Simulation summary

Pd3Zn intermetallic in Pm-3m, No. 221
functional: HISS
remark: doubtful
electronic DOS in a window of about ±0.2 eV centered on the Fermi energy: 0.633 states/eV per atom
Fermi-surface average of vF: 4.498 10⁵ m/s

Ca6InGaO2 (calcium indium gallium oxide) in Fm-3m, No. 225, P = 4 GPa
functional: r2SCAN+SOC
electronic DOS in a window of about ±0.2 eV centered on the Fermi energy: 0.661 states/eV per atom

YbCu2Si2 (ytterbium copper silicide) in I4/mmm, No. 139
functional: r²SCAN
remark: doubtful: the average over energy may be far from the value at the Fermi level itself, and can even change the other way
electronic DOS in a window of about ±0.2 eV centered on the Fermi energy: 1.111 states/eV per atom

Ni6GeSi2 in P-62m, No. 189
functional: optB86b-vdW+SOC
electronic DOS in a window of about ±0.2 eV centered on the Fermi energy: 0.362 states/eV per atom